compound & symmetry & case & method & density of states within about 0.4 eV of the Fermi level [states/eV per atom] \\
\hline
ordered Ta0.8Nb0.2C & R-3m & boron substituting for carbon (site 2 of 3), B doping level: 6.67% & r2SCAN meta-GGA & 0.322 \\